Within HSE, Mn2B (No. 140) is found to have a density of states within about 0.2 eV of the Fermi level of 0.459 states/eV per atom.